Simulation summary

PBEsol ΔSCF on r²SCAN+rVV10 geometries gives an N atom (bonded to 2 C and Si, and to Si of the surface) of intact adsorbed SiMe3(NMe2) on clean (10-10) surface of β-Si₃N₄ (coverage 0.76 per nm²) (remark: its lab check passed, but had no case like this; a bond of the surface opens) a N 1s BE (vs. E_vac of the adsorbate-free surface, one-point calibration to experiment) of 406.60 eV and a XPS chemical shift of N 1s from the substrate component of 2.94 eV.
HSE06 ΔSCF on r²SCAN+rVV10 geometries gives an N atom (bonded to 2 C and Ti; one of 2 alike) of intact adsorbed Ti(NMe2)4 on bare (-111) surface of monoclinic ZrO₂ (coverage 0.75 per nm²) (remark: its lab check passed, but had no case like this) a N 1s BE (vs. E_vac of the adsorbate-free surface, one-point calibration to experiment) of 402.47 eV.
r²SCAN ΔSCF on r²SCAN+rVV10 geometries predicts that an N atom (in C4H12N2Sn; bonded to 2 C and Sn, and to Al of the surface) of reacted Sn(NMe2)4 (split into C4H12N2Sn (on Al and N), C2H6N (on Al and N) and C2H6N (on Al)) on bare AlN(10-10) surface (coverage 0.59 per nm²) (remark: its lab check passed, but had no case like this; other products may be lower) has a N 1s BE (vs. E_vac of the adsorbate-free surface, one-point calibration to experiment) of 402.81 eV, a XPS chemical shift of N 1s from the substrate component of 1.70 eV, an initial-state contribution to the N 1s core-level shift relative to the substrate peak of 1.32 eV and a core-hole screening contribution to the N 1s BE shift relative to the substrate signal of 0.38 eV.
r²SCAN ΔSCF on r²SCAN+rVV10 geometries gives an N atom (in H7NSi3; bonded to 3 Si) of reacted trisilylamine (split into H8NSi3 (on Hf and O) and H (on Hf)) on bare (001) surface of monoclinic HfO₂ (coverage 0.95 per nm²) (remark: its lab check passed, but had no case like this; the surface is metastable, as it has a lower form; other products may be lower) a N 1s BE (vs. E_vac of the adsorbate-free surface, one-point calibration to experiment) of 403.07 eV.